Pd12AuIn3 (P4/mmm), Pb substituting for In (site 2 of 2), 1 in 6 | r2SCAN+SOC | density of states within about 0.4 eV of the Fermi energy 0.739 states/eV per atom